First-principles data

1. reactant complex of the gas-phase oxidative addition Mo(CH2CHCH2)Cp(CO) + CH3OH → MoH(CH2CHCH2)(CH3O)Cp(CO), singlet: PW6B95-D3(BJ)//ωB97X-D3(BJ) (remark: not checked against measurements) enthalpy at 298 K relative to the separated reactants -83.6 kJ/mol
2. bare W(110) versus β-Si3N4(0001) with 6.0 OH and 6.0 NH per nm², initial uptake of tetrakis(dimethylamido)hafnium after the inhibitor acetylacetone (enol) (100 Pa; a layer with a one-molecule gap in each cell wherever it stays), precursor at 10 Pa: transition-state theory on optB88-vdW//r2SCAN+rVV10 (no better than guessing on published processes) (remark: r2SCAN+rVV10 missed its lab check on sticking probabilities; first steps on ideal surfaces, not a film's selectivity; the slab has a lower form; this approach missed its lab check on selectivity; uptake on W(110) is rough) log10 of the uptake rate on W(110) over that on hydroxylated Si3N4 (150 °C) -3.6, log10 of the uptake rate on W(110) over that on hydroxylated Si3N4 (250 °C) -4.9, log10 of the uptake rate on W(110) over that on hydroxylated Si3N4 (350 °C) -5.8
3. single Ru atom adsorbed on the Cu(111) surface at 1/4 ML O coverage: RPBE (remark: the same calculation in r2SCAN+rVV10 missed its lab check on metal adatoms; the adatom is metastable, as it's lower once it enters or rearranges the surface; the added element's arrangement is assumed) adsorption energy from the free atom (negative if bound) -3.459 eV
4. Ti(CH3)2* → Ti(CH3)* + CH3* on N/Ti-terminated TiN(100): optB88-vdW//rev-vdW-DF2 (remark: the same calculation in rev-vdW-DF2 missed its lab check) activation barrier from the adsorbed reactant 1.53 eV